Q: What does PBEsol give for Ga2Rh2Ge [P-3m1, trigonal]?
A: The volume is 15 Å³ per atom.

Task: estimate the PET-OMat-S (machine-learned potential) result for ZnAg2SiS2Te2 [C2, monoclinic].
Answer: bulk modulus 44 GPa